Simulation summary

[r2SCAN+D3(BJ)-ATM+SOC] BiIn2Br (Imm2) (remark: doubtful: it includes the strain energy of another functional's geometry): formation enthalpy = -0.39 eV atom⁻¹
[rev-vdW-DF2] W2Se3Te (P3m1), P3m1 order with 15% unlike pairs: formation enthalpy = -0.40 eV atom⁻¹
[TPSS] WMoS4 (P-6m2) (remark: doubtful: it includes the strain energy of another functional's geometry): formation enthalpy = -0.82 eV atom⁻¹
[SCAN] SnZrSe4 (P2/m) (remark: doubtful: it includes the strain energy of another functional's geometry): formation enthalpy = -0.87 eV atom⁻¹